compound	symmetry	system	method	remark	result
Ga<sub>3</sub>AlIn<sub>2</sub>N<sub>6</sub>	P31m	uniaxially strained by +1.5% along [1-100]	mBJ	-	hole effective mass m<sub>h</sub>* harmonically averaged over directions 0.590 m_e
CdGeSb2Te5	P3m1	-2% (0001) biaxial strain	rev-vdW-DF2	-	theoretical E<sub>gap</sub> 0.0 eV
CoNiBr<sub>4</sub>	-	atomically thin sheet, isotropic in-plane strain of +2.25%	r2SCAN	-	total magnetic moment per atom 0.8 μB per atom
hcp Rh	P63/mmc	-	PBE	without LO-TO splitting	top zone-centre optical mode 238 1/cm